beta-silicon nitride, C_i defect, charge +1, C1 symmetry, atom: the defect's C, with 2 N and 1 Si as neighbours
functional: r²SCAN
single-atom spring constant k_max along the stiffest direction with all other atoms clamped: 56.9 eV/Å²
second-largest eigenvalue of the single-atom Hessian (all other atoms frozen): 27.3 eV/Å²
minimum principal value of the onsite force-constant tensor Φii (all other atoms clamped): 8.32 eV/Å²